First-principles data

## reaction Rh(hfac)* → Rh* + hfac* on Rh(211), hfac: hexafluoroacetylacetonate
harmonic transition-state theory on RPBE//rev-vdW-DF2 results
remark: the barrier may be too low, as DFT didn't follow the whole path; the saddle is mainly another motion than the bond's breaking
log10 of the forward rate constant in s⁻¹ (200 °C): 7.2
log10 of the forward rate constant in s⁻¹ (300 °C): 8.3
log10 of the forward rate constant in s⁻¹ (400 °C): 9.0
log10 of the backward rate constant in s⁻¹ (300 °C, per site at unit coverages): 12.3

## CO2* dissociation to CO* + O* at the (0001) surface of ruthenium
harmonic transition-state theory on RPBE//rev-vdW-DF2 results
remark: the reactant is unbound in this method, so this means little
log10 of the forward rate constant in s⁻¹ (200 °C): 11.7
log10 of the forward rate constant in s⁻¹ (300 °C): 12.0
log10 of the forward rate constant in s⁻¹ (400 °C): 12.3

## the reaction CH2OH* → CHOH* + H* on Mo(111)
harmonic transition-state theory on r²SCAN+rVV10//rev-vdW-DF2 results
remark: the same calculation in rev-vdW-DF2 missed its lab check on barriers
log10 of the forward rate constant in s⁻¹ (200 °C): 6.8
log10 of the forward rate constant in s⁻¹ (300 °C): 7.9
log10 of the forward rate constant in s⁻¹ (400 °C): 8.7
log10 of the backward rate constant in s⁻¹ (300 °C, per site at unit coverages): 6.6

## reaction Cu(acac)* → Cu* + acac* on Al-terminated θ-CuAl2(001), acac: acetylacetonate
harmonic transition-state theory on RPBE//rev-vdW-DF2 results
remark: the surface itself rearranges; the saddle has no imaginary mode on a rigid slab
log10 of the forward rate constant in s⁻¹ (200 °C): 10.5
log10 of the forward rate constant in s⁻¹ (300 °C): 10.9
log10 of the forward rate constant in s⁻¹ (400 °C): 11.2
log10 of the backward rate constant in s⁻¹ (300 °C, per site at unit coverages): 8.9